{"formula": "Al₄Pt₂Ru", "sg": "R-3m", "case": "Ag_{Pt}, 1-in-8 replacement", "xc": "DFT (LDA)", "remark": "doubtful", "N(E) within ~0.4 eV of E_F [states/eV per atom]": 0.224}